DFT results

Calculations on monoclinic MoRu [C2, no. 5] with PET-OMat-S (machine-learned potential) yield a mean atomic volume of 14.8 A^3/atom. With PET-MAD-S 1.6 (machine-learned potential), we obtain for neutral Mg_Pt (site 4 of 5) in monoclinic Mg4Pt5Sn6 [Cm, no. 8] (vs. pure elements, 45 atoms/cell) an E_f of 2.60 eV. Calculations on cubic ZrRhAs [F-43m, no. 216] with PET-OMat-S (machine-learned potential) (remark: without LO-TO splitting) yield a highest Γ-point phonon frequency of 216 1/cm. Calculations on a (010) slab of orthorhombic PdZn5 [Cmmm, no. 65] (film thickness 11.5 Å) with DFT-HSE06 yield a calculated VBM–CBM gap of 0.00 eV.